Computed values

r2SCAN gives Si_Hf near the a-HfO₂/a-SiO₂ interface (0.3 Å into the amorphous HfO2 from interface 2, at a site bonded to 7 O) (remark: one site in one model; the glass itself may hold the carrier; not converged with the cell's size; the same calculation in HSE06 missed its lab check) an E(0/-2) − EV, with EV of amorphous HfO₂ of 4.16 eV.